{"formula": "freestanding (101)-oriented ZrO2 thin film 8 cation layers thick, cut from the ferroelectric orthorhombic Pca2_1 phase", "case": "polar axis c, with 1 H2O taken up on each face and 1 × (H⁺ taken off on the positive face and H⁺ added on the negative face) per 37 Å² cell", "xc": "PBEsol on r2SCAN+rVV10 geometries", "remark": "not checked against measurements; sensitive to the arrangement of H", "vacuum level of the positively polarized surface relative to the negatively polarized surface [eV]": -0.39}
{"formula": "freestanding (111)-oriented Hf0.5Zr0.5O2 thin film 2 cation layers thick, cut from the ferroelectric orthorhombic Pca2_1 phase", "case": "polar axis c, Hf and Zr in alternate planes, with 4 H2O taken up on each face per 45 Å² cell", "xc": "LDA on r2SCAN+rVV10 geometries", "remark": "not checked against measurements; some molecules are loosely bound and turn easily; sensitive to the arrangement of H", "vacuum level of the positively polarized surface relative to the negatively polarized surface [eV]": -0.22}
{"formula": "freestanding (011)-oriented HfO2 thin film 8 cation layers thick, cut from the ferroelectric orthorhombic Pca2_1 phase", "case": "polar axis c, with 1 × (O replaced by NH) on each face per 37 Å² cell", "xc": "PBEsol on r2SCAN+rVV10 geometries", "remark": "not checked against measurements; it may have no barrier to the lower form; sensitive to the arrangement of H; only metastable", "vacuum level of the positively polarized surface relative to the negatively polarized surface [eV]": -1.18}